First-principles data

HSE06 run on gallium nitride (GaN), Cd at the Ga position paired with F at the N position, charge 0, spin 1/2, about C1 symmetry, nucleus: N with 3 Ga at 1.89 to 1.91 Å and 1 Cd at 2.16 Å, 3.82 Å from the atom with the most spin (remark: this charge is never the stable one) finished: ¹⁴N A-tensor eigenvalue of smallest magnitude = 10.8 MHz, ¹⁴N principal hyperfine coupling constant (middle by magnitude) = 10.9 MHz, largest-magnitude principal value of the ¹⁴N hyperfine tensor = 16.1 MHz, core-polarization correction to the ¹⁴N Fermi-contact hyperfine coupling = -1.53 MHz
r²SCAN run on amorphous In-Zn-O with In:Zn = 5:1, O atom (bonded to 4 In; 2.52 Å from the defect) at an O vacancy (charge +2; the missing O was bonded to 4 In; nearest metals In at 2.0 Å, In at 2.5 Å, In at 2.9 Å, In at 3.0 Å and Zn at 3.2 Å) (remark: not checked against measurements; a learned potential made the glass; includes a lasting rearrangement of the glass; without the cell's charged background, about 0.2 eV higher per unit of positive charge; with the core hole its sign may differ) finished: initial-state O 1s core-level shift (CLS) from the mean O binding energy in the defect-free film = 0.65 eV, O 1s binding energy shift in the initial-state approximation, relative to the same atom without the defect = 0.19 eV
PBEsol ΔSCF on HSE06+D3(BJ) geometries run on a-HfO₂/1L-WSe₂ heterostructure, Se atom (bonded to 3 W at 2.51 to 2.52 Å; 3.1 Å from the defect's centre; 1.6 Å into the monolayer WSe2 from the interface) at an O dangling bond (backed by two Hf) with F in place of the O (charge 0; 1.4 Å into the amorphous HfO2 from the interface) in a stack (remark: atoms' shifts narrowly missed their lab check; one small model of the interface) finished: ΔE_B(Se 3d) relative to the same atom in the defect-free system = -0.21 eV, Se 3d chemical shift due to initial-state effects, relative to the same atom in the defect-free system = -0.19 eV, screening part of the defect-induced Se 3d core-level shift (same atom, with vs. without the defect) = -0.02 eV
HSE06 on r2SCAN+rVV10 geometries run on lithium- and titanium-codoped wurtzite AlN, with 8.33% and 16.7% of cation sites occupied, respectively, cell relaxed to zero stress, single Al₃₆Ti₈Li₄N₄₈ SQS, all units switched together via the layered hexagonal phase finished: calculated E_g (at the transition state) = 2.24 eV
optB86b-vdW run on monolayer boron phosphide on a polar monolayer of α-In2Se3-type Ga2Se3, 2×2 on √3×√3 cells, rotated by 30°, the polar layer strained to fit, the polar layer's dipole towards boron phosphide, which lies on its fourfold side (remark: not checked against measurements; sensitive to the choice of valence shells) finished: interlayer binding energy = 18.30 meV/Å^2, interlayer distance between facing atomic planes = 3.620 Å
HISS run on α-alumina (R3̄c), Zn at the Al position paired with a H interstitial, overall spin moment 2 μB when the defect charge is +2, 1 μB when it is +1 (remark: it has rearranged away from the named sites) finished: generalised configuration coordinate offset ΔQ between the +2 and +1 charge states = 5.82 amu^½ Å, max. atomic displacement, +2/+1 = 0.68 Å
BEEF-vdW + harmonic transition-state theory on rescaled rev-vdW-DF2 geometries and vibrations run on outward S diffusion step at the Ti₅Si₃(0001) surface terminated by Si and Ti, sulfur at 2.1 atoms per nm², moving from its lowest energy minimum at depths of 2.15 to 4.3 Å to its lowest at depths up to 2.15 Å (remark: not checked against measurements) finished: log₁₀(k/s⁻¹) at 200 °C = -26.3, log₁₀(k/s⁻¹) at 300 °C = -19.5, log₁₀(k/s⁻¹) at 400 °C = -14.7
r²SCAN run on 4H-silicon carbide, C interstitial paired with an O interstitial, overall spin moment 1 μB when the defect charge is -1, 0 μB when it is -2 (remark: such energies were too low in their lab check) finished: vertical photoionization energy for electron emission from charge state -2 = 0.84 eV, vertical emission energy for recombination of a valence band hole with the defect in charge state -2 = 1.77 eV
r2SCAN+rVV10 run on free-standing brookite TiO₂(210) slab with 4 cation layers, orientation given for a 9.2 × 5.4 × 5.1 Å bulk cell, each surface carrying 7 adsorbed H₂O per 73 Å² (remark: not checked against measurements; some molecules are loosely bound and turn easily; sensitive to the arrangement of H; the k-mesh can miss a band edge) finished: E_vac − E_CBM(bulk) averaged over both faces = 4.03 eV
r2SCAN+rVV10 run on perovskite-phase SrTiO₃ with Nd occupying 2 of the Sr sites and Al occupying 2 of the Ti sites in 8 formula units, one special quasirandom structure, stress-free, monoclinic Cm (remark: not checked against measurements) finished: effective number of nearest neighbors around Sr = 10.9, largest Sr displacement magnitude u_max from ideal positions = 0.11 Å, mean titanium–ligand distance = 1.947 Å, smallest nearest-neighbor distance around Ti = 1.916 Å, effective number of nearest neighbors around Ti = 6, largest Ti displacement magnitude u_max from ideal positions = 0.03 Å
rev-vdW-DF2 run on hydroxylated (001) surface of monoclinic HfO₂, with 7.6 bridging OH per square nanometre, ordered monolayer of the aminosilane C22H49NSi (O-H* + R-SiMe2(NMe2) → O-SiMe2R* + HNMe2, R = octadecyl), grafting density 2.53 molecules/nm², 2 per simulation cell (remark: not checked against measurements) finished: average reaction energy per adsorbate (uncoated surface and gas as reference, negative = favourable) = -2.05 eV, monolayer formation energy per unit area from the uncoated surface and the gas (negative if favourable) = -5.2 eV/nm²
rev-vdW-DF2 run on MoO₂Cl₂* → MoO₂Cl* + Cl* on Mo-precovered, Si-terminated Mo₃Si(110) (17.7 Mo/nm²), surface cell area 1.35 nm² (remark: this method missed its lab check on clean surfaces' barriers) finished: apparent activation energy relative to the gas-phase reactant = -7.31 eV
LDA on r2SCAN+rVV10 geometries run on a free-standing (110) film of 6 cation layers cut from tetragonal (P42/nmc) ZrO2, indexed on a 3.6 × 3.6 × 5.2 Å cell, with 2 HCl taken up on each face per 26 Å² cell (remark: not checked against measurements; the bare film is only metastable; it may have no barrier to the lower form; only metastable) finished: adsorption energy per HCl relative to the bare film (negative if favorable) = -1.994 eV
r2SCAN with HSE06 band edges run on ordered Hf₀.₅Zr₀.₅O₂ (P1̄), Sc at the Zr position, alloy with an ordered atomic arrangement (remark: this method missed its lab check) finished: highest stable charge state = 1 e, minimum stable charge state = -1 e
HSE06 on r2SCAN geometries run on a-InGaZnO (In:Ga:Zn = 10:1:1), O atom (bonded to 3 In; 3.79 Å from the defect) at interstitial H (charge +1; as a hydroxyl; nearest metals In at 2.5 Å, In at 2.6 Å, In at 2.6 Å, In at 2.7 Å and In at 3.2 Å) (remark: such values missed their lab check; a learned potential made the glass) finished: ¹⁷O NMR quadrupolar coupling parameter C_Q = 5.61 MHz
ωB97X-D3(BJ) run on the transition state of the gas-phase ligand exchange RuH2Cl2 + SiH4 → RuH3Cl + SiH3Cl, singlet path, step 2 of 2 finished: imaginary-mode wavenumber (magnitude) = 225 cm-1, Ru···Si separation in the additional bonding contact between the reactants = 2.40 Å, Mayer bond order (MBO) of the additional Ru–Si bond linking the reactants = 0.74, H···Si separation in the additional bonding contact between the reactants = 1.94 Å, Mayer bond order (MBO) of the additional H–Si bond linking the reactants = 0.21, sum of Hirshfeld atomic charges Σq over the fragment from reactant 1 = -0.02 e
r2SCAN+rVV10 run on β-Si₃N₄ (0001) surface with NH₂ and NH densities of 6.0 and 6.0 nm⁻², respectively, reaction N-H* + FeCp2 → N-Fe(C5H5)* + CpH (first ligand exchange), 1.50 nm² surface cell (remark: not checked against measurements) finished: adsorption energy before reaction, E(adsorbed) − E(separated) = -0.54 eV, reaction energy with both reactants and products at infinite separation = 1.84 eV, overall reaction energy at the best site found, separated reactants to separated products = 1.46 eV, reaction energy ΔE, separated reactants → adsorbed products (before desorption) = 1.22 eV, desorption energy of the gaseous product = 0.62 eV
harmonic transition-state theory on rev-vdW-DF2 run on reaction Ru(cyclo[CCHCHCHCH])* → Ru* + cyclo[CCHCHCHCH]* on Ru/Si-terminated CsCl-type RuSi(110) precovered with 14.4 Si per nm², surface cell area 0.97 nm² (remark: this method missed its lab check on clean surfaces' barriers; the surface itself rearranges; the layer rearranges into a higher form than its reference, and a lower one may exist; an adsorbed state may be short-lived; only an estimate, as no saddle converged) finished: log10 k_fwd (s⁻¹) at 200 °C = -8.5, log10 k_fwd (s⁻¹) at 300 °C = -4.6, log10 k_fwd (s⁻¹) at 400 °C = -1.8
r²SCAN run on Ni2Si (Pnma), interstitial S, another low site, S next to 5 Ni and 2 Si, 1.54 Å from the nearest ideal Si site finished: d_min(S-Ni) = 2.06 Å, d_min(S-Si) = 2.08 Å
r2SCAN+rVV10 run on α-cristobalite SiO2(101) with 4.9 single silanols per nm², etch step (*O)TiF3 + H2O(g) → *OH + TiF3(OH)(g) (H2O breaking the last Ti-O back bond; once the site has reacted with 2 HF; Ti in place of the reacting Si atom; the site also has a dative bond to *OH), 1.63 nm² cell finished: new O-H bond length in the product = 0.98 Å
LAK on r2SCAN geometries run on amorphous Ga-Zn-O with Ga:Zn = 2:1, Ga atom (bonded to 5 O; 3.35 Å from the defect) at interstitial H (charge -1; as H on metal; nearest metals Ga at 1.6 Å, Zn at 1.8 Å, Ga at 3.0 Å, Ga at 3.1 Å and Ga at 3.2 Å) (remark: such values missed their lab check; a learned potential made the glass; usually not the lowest form at this charge; includes a lasting rearrangement of the glass) finished: nuclear quadrupole coupling constant C_Q of ⁷¹Ga = -8.9 MHz
DD-RSH-CAM run on zinc-blende ZnS, Ba at the Zn position (remark: a charge may not be stable) finished: (2+/1+) double donor level above the valence band = 0.61 eV, (2+/1+) double donor level below the conduction band = 3.49 eV, (1+/0) donor level above the valence band = 0.69 eV, (1+/0) donor level below the conduction band = 3.40 eV
r2SCAN+rVV10 run on Pd(111) with 1.0 Cl per nm² on its terrace, etch step *Pd + *Cl → PdCl(g) (the Pd is an adatom, and takes Cl from the terrace), 1.05 nm² cell (remark: r2SCAN+rVV10's magnetism here may be an artefact; the open-shell product is less sure) finished: ZPE(separated products) − ZPE(reactants) = -0.03 eV
PBEsol on r2SCAN geometries run on ditantalum nitride (Ta₂N) (P3̄1m), Hf at the Ta position (remark: not checked against measurements) finished: heat of solution of hafnium (references: bulk Hf and bulk Ta) = -0.63 eV
r²SCAN run on amorphous In-Ga-Zn oxide (In:Ga:Zn = 5:1:6), In atom (neighbours O at 2.04, 2.11 and 2.11 Å; nearest metal Zn at 2.97 Å; 1.75 Å from the defect) with the most spin in its sphere at an O vacancy holding one H (charge 0; as H on metal; the missing O was bonded to 2 In and 2 Zn; nearest metals In at 1.7 Å, In at 2.1 Å, Zn at 2.5 Å, Zn at 2.7 Å and Zn at 2.9 Å) (remark: not checked against measurements; a learned potential made the glass; it may ionize in a larger cell; this method's Ga and In couplings were 30 to 70% too small in two measured radicals; the isotropic part lacks core polarization; this form is never the stable one in HSE06) finished: Fermi contact term for ¹¹⁵In = 4309 MHz, smallest-magnitude eigenvalue of the In-115 hyperfine matrix = 4213 MHz, ¹¹⁵In hyperfine coupling tensor principal component (intermediate in magnitude) = 4214 MHz, largest-magnitude eigenvalue of the In-115 hyperfine matrix = 4499 MHz
binary-encounter-Bethe (BEB) theory on Hartree-Fock orbitals with an ωB97M-V threshold run on gaseous MePO3H2, name: methylphosphonic acid (remark: this method missed its lab check) finished: peak value of the total electron ionisation cross-section Q_ion = 9.78 Å²
PBE0-D4//rev-vdW-DF2 run on solid Fe(C14H8F6) (C14H8F6 has SMILES FC1(F)C(F)(F)C(F)([c-]2cccc2)C1(F)[c-]1cccc1), molecular crystal, SG P21/c, 4 f.u./primitive cell (remark: the same calculation in rev-vdW-DF2 missed its lab check on differences between like compounds; melting and decomposition are ignored; this method overstates metal-organics' vapor pressures, on average over tenfold) finished: log10 of the vapor pressure in Pa at 25 °C = 1.9, log10 of the vapor pressure in Pa at 50 °C = 2.9, log10 of the vapor pressure in Pa at 100 °C = 4.7, log10 of the vapor pressure in Pa at 150 °C = 5.9, solid–vapour equilibrium temperature at 1 Torr = 304 K
r2SCAN+rVV10//rev-vdW-DF2 run on η2-CuAl(001) (Al/Cu-terminated, axes b < c < a) with a C₂H₅ adlayer, surface cell area 1.23 nm² (remark: not checked against measurements; the surface itself rearranges; a forced packing, past saturation) finished: mean energy of formation per adsorbate from CH₄(g) and H₂(g) at 8.9 per nm² = 1.65 eV
r²SCAN run on boron phosphide (BP) (F4̄3m), sheared along [1̄1̄2] on (111), cell otherwise free to relax finished: ρv² of the slowest elastic wave under 24.5% shear strain = 30.5 GPa
HISS run on cubic calcium fluoride, missing F atom, overall spin moment 0 μB when the defect charge is +1, 1 μB when it is 0 (remark: such barriers missed their lab check, and real ones can be far lower) finished: E_b,n (classical, CC diagram, q = +1 before capture) = 0.00 eV, activation barrier for capture of an electron at charge +1, Marcus model = 0.00 eV
HISS run on cubic yttrium oxide, Ni at the Y position, Y site, CN = 6 (O), d_avg = 2.28 Å, M = 1 μB (q = 0), 2 μB (q = -1) (remark: such values missed their lab check) finished: vertical optical emission energy, conduction band to defect, charge 0 before capture = 3.20 eV, vertical photoionization energy for electron emission from charge state -1 = 6.02 eV
HSE06 run on aluminum nitride (AlN), Hf at the Al position paired with Zr at the Al position, charge +1, spin 1/2, about C1 symmetry, nucleus: Hf with 4 N at 2.03 to 2.08 Å, part of the defect, 3.05 Å from the atom with the most spin finished: Voronoi spin population of the atom = 0.259 electrons, site-projected net spin of s character (PAW sphere) = 0.002 electrons, local p-channel spin population (PAW-sphere projection) = 0.013 electrons, N_d↑ − N_d↓ in the atom's PAW sphere = 0.139 electrons